cubic Y2O3, point defect Ca(Y), charge 0, spin 1/2, on the Y site with 6 O at a mean 2.28 Å, about C1 symmetry, nucleus: Y with 6 O at 2.17 to 2.53 Å, 2.53 Å from the atom with the most spin
functional: r²SCAN on HSE06 geometries
remark: a lower, rearranged state exists; the isotropic part lacks core polarization
isotropic hyperfine constant a of yttrium-89: 7.67 MHz
A_dip(⁸⁹Y) (A∥ = A_iso + 2A_dip): -1.83 MHz

wurtzite AlN (space group P63mc), Y on Al's site next to a vacancy of N, charge 0, spin 1/2, about Cs symmetry, nucleus: Y with 4 N at 2.16 to 2.85 Å, part of the defect and with the most spin
functional: PBEsol on HSE06 geometries
remark: hardly checked against measurements for such a metal; the orbital term is left out, and may be large; the isotropic part lacks core polarization
isotropic hyperfine constant a of yttrium-89: -4.41 MHz
A_dip(⁸⁹Y) (A∥ = A_iso + 2A_dip): -6.31 MHz

alpha-quartz GeO2 (space group P3121, trigonal), Y(Ge)–V(O), charge 0, spin 1/2, about C1 symmetry, nucleus: Y with 6 O at 2.07 to 3.01 Å, part of the defect, 3.47 Å from the atom with the most spin
functional: DD-PBE0 on HSE06 geometries
remark: this charge is never the stable one; the isotropic part lacks core polarization
isotropic hyperfine constant a of yttrium-89: -3.22 MHz
A_dip(⁸⁹Y) (A∥ = A_iso + 2A_dip): -0.36 MHz

baddeleyite (ZrO2), point defect Y(Zr), charge 0, spin 1/2, about C1 symmetry, nucleus: Y with 7 O at 2.17 to 2.37 Å, part of the defect, 2.37 Å from the atom with the most spin
functional: PBEsol on HSE06 geometries
remark: a lower, rearranged state exists; the isotropic part lacks core polarization
isotropic hyperfine constant a of yttrium-89: 2.57 MHz
A_dip(⁸⁹Y) (A∥ = A_iso + 2A_dip): 0.05 MHz

anatase TiO2 (space group I41/amd, tetragonal), N(O)–Y(Ti), charge +1, spin 1/2, about Cs symmetry, nucleus: Y with 5 O at 2.12 to 2.26 Å and 1 N at 2.42 Å, part of the defect, 2.42 Å from the atom with the most spin
functional: DD-PBE0 on HSE06 geometries
remark: the isotropic part lacks core polarization
isotropic hyperfine constant a of yttrium-89: 4.00 MHz
A_dip(⁸⁹Y) (A∥ = A_iso + 2A_dip): -0.54 MHz

HfZrO4 (space group Pc, monoclinic), Y(Zr)–Y(Zr), polar orthorhombic phase, Hf and Zr in alternate (001) planes, charge -1, spin 1/2, about C1 symmetry, nucleus: Y with 8 O at 2.15 to 3.05 Å, part of the defect, 2.4 Å from the atom with the most spin
functional: PBEsol on HSE06 geometries
remark: this charge is never the stable one; the isotropic part lacks core polarization
isotropic hyperfine constant a of yttrium-89: 0.84 MHz
A_dip(⁸⁹Y) (A∥ = A_iso + 2A_dip): -0.60 MHz